First-principles data

Task: estimate the DFT (r2SCAN) result for a substitutional strontium impurity at the hafnium site in ferroelectric orthorhombic hafnium oxide (overall spin moment 1 μB when the defect charge is +1, 0 μB when it is 0) (remark: the same atoms are lower as another defect; this method missed its lab check).
Answer: E(+1/0) - E$_{VBM}$ 0.08 eV and E$_{CBM}$ - E(+1/0) 4.85 eV

Q: What does PBEsol ΔSCF on HSE06 geometries give for an Al atom (bonded to 1 O at 1.76 Å, 2 N at 1.85 to 1.87 Å and 1 F at 1.91 Å; bonded to the added F; 0.8 Å into the Al0.25Ga0.75N from the interface at the Ga face (0001) of Al0.25Ga0.75N) at an N vacancy with added F (charge +2; 1.4 Å into the Al0.25Ga0.75N from the interface at the Ga face (0001) of Al0.25Ga0.75N) in a stack of Al$_2$O$_3$/Al$_{0.25}$Ga$_{0.75}$N(0001) (remark: atoms' shifts narrowly missed their lab check; one small model of the interface; the glass has partly ordered; the frozen core made Al's shifts 12% off in test molecules)?
A: The Al 2p core-level shift (CLS) from the mean binding energy inside the Al$_{0.25}$Ga$_{0.75}$N in the absence of the defect is 1.73 eV, the initial-state contribution to the Al 2p core-level shift relative to the mean line position inside defect-free Al$_{0.25}$Ga$_{0.75}$N is 1.41 eV and the core-hole screening term in the aluminum 2p photoemission shift from the mean line inside the Al$_{0.25}$Ga$_{0.75}$N before the defect is introduced is 0.32 eV.

Task: estimate the r2SCAN ΔSCF on r2SCAN+rVV10 geometries result for an N atom (bonded to 2 C and Sn, and to Ge of the surface; one of 2 alike) of intact adsorbed Sn(NMe2)4 on bare Ge(100), with buckled dimers (p(2×2)) (coverage 0.78 per nm²) (remark: its lab check passed, but had no case like this; at best metastable, as a reacted form is lower; less sure, as electrons probably drifted into a level that the hole pulls down).
Answer: N 1s core-level binding energy (CLBE, from the surface's pre-adsorption vacuum level, aligned to one measured peak) 403.95 eV

Q: What does r2SCAN with semicore states give for an In atom (bonded to 6 O at 2.06 to 2.54 Å) in a-In–Ga–Zn–O with cation ratio In:Ga:Zn = 4:1:1 (defect-free quenched configuration #5) (remark: such values missed their lab check, which had only other elements; a learned potential made the glass)?
A: The ¹¹⁵In quadrupolar coupling constant C_Q is -202 MHz.

Task: estimate the PBEsol ΔSCF on r2SCAN+rVV10 geometries result for a Si atom (bonded to 2 H and 2 I, and to 4 W of the surface) of intact adsorbed SiH2I2 on uncovered (110) face of tungsten (adsorbate coverage of 0.88 per nm²) (remark: its lab check passed, but had no case like this; at best metastable, as a reacted form is lower).
Answer: BE(Si 2p3/2) relative to the Fermi edge with single-line experimental calibration 100.36 eV

Q: What does r2SCAN+rVV10 give for the reaction Ga(CH3)3(g) → Ga(CH3)2* + CH3* (dissociative adsorption) at neighbouring atoms of two dimers in one row (bare Si and bare Si) on otherwise hydrogen-terminated Si(001) 2x1 surface (2.36 nm² simulation cell)?
A: The zero-point vibrational contribution to ΔE$_{ads}$ in the pre-reaction state is 0.00 eV and the change in the product's energy relative to the separated reactants on including ZPE is 0.06 eV.

Q: What does DFT-PBEsol give for BeO (beryllium oxide) in P6$_3$mc (hexagonal wurtzite, tensile loading parallel to [10-10], cell otherwise free to deform)?
A: The true stress σ at a tensile strain of 15% is 39.7 GPa, the true stress σ at a tensile strain of 16.2% is 39.3 GPa and the true stress σ at a tensile strain of 17.5% is 35.0 GPa.

Q: What does r2SCAN on HSE06 geometries give for a lanthanum–vacancy defect pair (La$_{Zr}$–V$_{O}$) in monoclinic zirconia (charge 0, spin 1/2, on the O site with 3 Zr at a mean 2.09 Å, about C1 symmetry, nucleus: Zr with 7 O at 2.04 to 2.29 Å, 3.46 Å from the atom with the most spin)?
A: The local spin population from Voronoi analysis is 0.006 electrons.

Q: What does DFT (r2SCAN) give for the nitrogen vacancy with an added hydrogen atom near the interface of Al$_2$O$_3$ deposited on GaN(0001) (d = 6.2 Å into GaN, interface 2: N-polar GaN(000-1)/Al$_2$O$_3$) (remark: one site in one model; a metastable level in HSE06; the passivant doesn't stay bonded at the defect; the same calculation in HSE06 missed its lab check)?
A: The Fermi level position above the GaN VBM where the stable charge state changes between +2 and +1 is 1.78 eV.

Q: What does DFT (r2SCAN) give for hexagonal InN (P63mc) in which O substitutes for 1.39% of the N (dopant concentration 4.5×10²⁰ cm⁻³) (neutral impurities periodically arranged on sites of 3m symmetry, cell dimensions from r2SCAN for the undoped crystal) (remark: not checked against measurements)?
A: The mean nearest-neighbour distance of oxygen is 2.233 Å, the shortest bond length around O is 2.230 Å, the d$_{max}$(O–NN) is 2.242 Å, the magnitude of the O off-centring from the lattice site is 0.00 Å and the average nearest-neighbor distance of the replaced atom in the undoped crystal is 2.163 Å.

Task: estimate the r2SCAN molecular dynamics result for one impact of a neutral 25 eV H atom on amorphous Al$_2$O$_3$ with fluorine, reconstructed (normal impact, in-plane distance from the aim point 1.32 Å for F (height 0.7 Å) and 1.45 Å for Al (depth 0.5 Å), sample at 0 K, depths referenced to the topmost host atom, negative outward) (remark: one trajectory, not a mean; a learned potential made the glass).
Answer: depth of the projectile at t = 0.1 fs -3.23 Å, depth of the projectile at t = 1 fs -2.60 Å, depth of the projectile at t = 2 fs -1.97 Å, depth of the projectile at t = 2.9 fs -1.34 Å, depth of the projectile at t = 3.8 fs -0.72 Å and depth of the projectile at t = 4.7 fs -0.09 Å

Q: What does DFT (r2SCAN) give for near-interface O_C in SiO$_2$/4H-SiC (polar faces) (0.5 Å deep in 4H-SiC from interface 1, SiO$_2$ on the (0001) Si face, 4-fold Si-coordinated site) (remark: one site in one model; shallow levels aren't counted; its depth differs with its charge)?
A: The favoured charge state with the Fermi energy at the 4H-SiC VBM is 2 e and the stable charge state at the CBM of 4H-SiC is 0.00 e.